C54-TiSi₂ by DFT-r2SCAN → shear modulus G 122 GPa, Young's modulus 288 GPa; vs experimental value: shear modulus 115 GPa, Young's modulus 258.9 GPa (293 K)
PtGe₂ (Pnnm) by DFT-r2SCAN → shear modulus G 61 GPa, Young's modulus 158 GPa